formula  space group  system  theory  remark  result
SrO-terminated tetragonal SrTiO3(001), initially bare, with 5.0 O per nm² each replaced by 2 Cl  -  removal of one surface atom as TiCl4(g), 1.21 nm² surface cell  HSE06//r2SCAN+rVV10  not checked against measurements; a rebuilt layer, which a real surface needn't reach; an upper bound  lowest removal energy found among the sites, with any ligands supplied by the surface 6.27 eV
one In adatom on a θ-TaN(0001) slab whose next N layer is wholly NH  -  -  rev-vdW-DF2  the same calculation in r2SCAN+rVV10 missed its lab check on metal adatoms; an idealized termination  adatom adsorption energy, E_ads = E(slab+atom) − E(slab) − E(atom) -1.882 eV
additional He atom in a-Ti37Al27C36  -  mean across simulation boxes, uncorrected for zero-point motion  PBEsol on rescaled r2SCAN geometries  not checked against measurements; a cell of the glass isn't fully settled; the settled glass's own saddles weren't calculated, which makes the barrier unsure; for H in metallic glasses such barriers are mostly above the measured ones; a learned potential made the glass  E_P per atom, from He gas 2.67 eV
monoclinic hafnia  -  Os-on-Hf substitution, charge -1, spin 1/2, about C1 symmetry, nucleus: Hf with 7 O at 2.05 to 2.23 Å, 3.16 Å from the atom with the most spin  PBEsol on HSE06 geometries  -  Voronoi spin population of the atom 0.001 electrons
perovskite SrHfO3 with 1 Zn for Hf and 1 O vacancy in 8 formula units  -  lowest arrangement found, stress-free, space group P1, pseudocubic axes a ≤ b ≤ c  r2SCAN+rVV10  not checked against measurements  a-axis lattice constant 4.058 Å; b lattice parameter 4.065 Å; lattice parameter c 4.072 Å; unit-cell volume per formula unit (V/Z) 67.17 Å3; mean bridging-anion bond angle between neighbouring octahedra 158.3 degrees; max. cell-angle deviation from 90° 0.1 degrees
Hf0.5Zr0.5O2:Ti (Pca2₁, Ti on 12.5% of cation sites)  -  polar-phase (001) in-plane lattice, ε_∥ = -2%, this phase in its lowest-energy epitaxial orientation, single quasirandom Hf14Zr14Ti4O64 supercell  HSE06 on r2SCAN+rVV10 geometries  not checked against measurements  shift of the highest occupied level from its position in the polar Pca2_1 film, using anion alignment -0.05 eV; conduction-band offset relative to the polar Pca21 film (anion-aligned) -0.08 eV
monoclinic ZrO2  P21/c  Al on Zr's site next to N on O's site, charge +3, spin 1/2, on the O site with 3 Zr at a mean 2.09 Å, about C1 symmetry, nucleus: O with 1 Al at 1.84 Å and 3 Zr at 2.21 to 2.28 Å, 2.63 Å from the atom with the most spin  DD-PBE0 on HSE06 geometries  the sign means little, as η is near 1  ¹⁷O NQCC 1.04 MHz
α-aluminum oxide  -  Rh-on-Al substitution, charge -2, spin 1, about C3 symmetry, nucleus: Al with 6 O at 1.81 to 2.08 Å, 2.75 Å from the atom with the most spin, mean of 3 alike  DFT-HSE06  -  ²⁷Al quadrupolar coupling constant -3.16 MHz; asymmetry of the EFG tensor 0.38; Voronoi spin population of the atom -0.002 electrons; s-orbital spin population in the atom's PAW sphere -0.001 electrons; p contribution to the site's PAW-sphere spin magnetisation -0.001 electrons
amorphous In-Ga oxide (In:Ga = 1:5)  -  Ga atom (bonded to 5 O; to 4 O without the defect; 3.92 Å from the defect) at an O vacancy (charge +2; the missing O was bonded to 1 In and 2 Ga; nearest metals In at 1.9 Å, Ga at 2.0 Å, Ga at 2.6 Å, Ga at 2.7 Å and In at 3.3 Å)  DFT-r2SCAN  such values missed their lab check; a learned potential made the glass; includes a lasting rearrangement of the glass  ⁷¹Ga quadrupolar coupling constant C_Q -27.2 MHz; asymmetry η_Q of the quadrupole coupling tensor 0.68
BP (F-43m) with C replacing 1.56% of the B atoms (6.7×10²⁰ cm⁻³)  -  periodic dopants in the neutral charge state, lattice vectors of the r2SCAN-relaxed undoped host, spin-orbit effects omitted  DFT-r2SCAN  the same calculation in HSE06 missed its lab check; the mass is rough, as the band is strongly mixed  electron optical mass 0.378 m₀; unscreened plasma energy ħω_p 1.56 eV
amorphous Ga-Zn-O with Ga:Zn = 1:5  -  O atom (bonded to 1 Ga and 2 Zn; 3.69 Å from the defect) at an O vacancy holding one H (charge +1; as H on metal; the missing O was bonded to 5 Zn; nearest metals Zn at 1.9 Å, Zn at 2.3 Å, Zn at 2.3 Å, Zn at 2.4 Å and Zn at 2.7 Å)  DFT-r2SCAN  not checked against measurements; a learned potential made the glass; without the cell's charged background, about 0.2 eV higher per unit of positive charge; with the core hole its sign may differ  initial-state O 1s core-level binding energy shift relative to the O average in the defect-free film -0.30 eV; defect-induced initial-state shift in the O 1s binding energy of the same atom -0.05 eV
silicon (Si)  Fd-3m, cubic  F_i at the undissociated 60° dislocation core, Burgers vector 1/2⟨110⟩, line along ⟨110⟩, glide plane (111), core structure: glide set, with a 5/7 ring and its core atoms paired along the line, one defect per 15.4 Å of line  HSE06 on r2SCAN geometries  the same calculation in r2SCAN missed its lab check  defect–dislocation binding energy at E_F = E_V + 0.23 eV, positive for attraction 1.17 eV; defect–dislocation binding energy at E_F = E_V + 0.73 eV, positive for attraction 1.17 eV
amorphous In-Zn oxide (In:Zn = 2:1)  -  O atom (bonded to 4 In; 2.60 Å from the defect) at interstitial H (charge +1; as a hydroxyl; nearest metals Zn at 2.3 Å, In at 2.6 Å, In at 2.7 Å, In at 2.7 Å and In at 2.8 Å)  HSE06 on r2SCAN geometries  such values missed their lab check; a learned potential made the glass; the structure isn't a minimum in HSE06  NQCC C_Q for ¹⁷O 3.26 MHz
SiH-Si bond at a vertex of a ten-atom silicon cage with H caps, as on Si(111), under aqueous H2O2/HF oxidation  -  1 mol dm⁻³ preassociated etchant, 3 further water molecules treated explicitly, oxidation in one elementary step  r2SCAN-D4/SMD//B3LYP-D4  this method missed its lab check  Gibbs free energy barrier at 25 °C (largest rise from the reactants or any preceding minimum) 84.3 kJ/mol; log10 of the per-bond transition state theory rate in s⁻¹ at 25 °C with 1 M preformed etchant complex -2.0
gaseous GaH(OEt)  -  name: ethoxohydridogallium  binary-encounter-Bethe (BEB) theory on G0W0 levels//ωB97X-D3(BJ)  this method missed its lab check  peak total electron-impact ionisation cross-section 11.4 Å²
zinc-blende GaAs  F-43m  Sn on As's site, charge 0, spin 1/2, about C1 symmetry, nucleus: As with 4 Ga at 2.43 to 2.46 Å, 4.09 Å from the atom with the most spin  DFT-HSE06  probably depends on the cell's size; sensitive to the k-mesh; the isotropic part lacks core polarization; in a test radical the isotropic part was over 25% off the all-electron value  Fermi contact hyperfine constant of ⁷⁵As 4.10 MHz; axial hyperfine interaction parameter b for ⁷⁵As (where A∥ = a + 2b) 11.7 MHz